First-principles data

Compound, Space group, System, Theory, Length of the most stretched Si–C bond at 0% tensile strain [Å], Length of the most stretched Si–C bond at 1% tensile strain [Å], Length of the most stretched Si–C bond at 2.5% tensile strain [Å], Length of the most stretched Si–C bond at 5% tensile strain [Å], Length of the most stretched Si–C bond at 7.5% tensile strain [Å], Length of the most stretched Si–C bond at 10% tensile strain [Å]
SiC, No. 186, "WZ, [0001] tension, other σ_ij = 0", r2SCAN, 1.897, 1.911, 1.934, 1.977, 2.028, 2.086